First-principles data

Task: estimate the r²SCAN result for ordered In0.25Ga0.75P0.75As0.25 (R3m).
Answer: E_form -0.43 eV/atom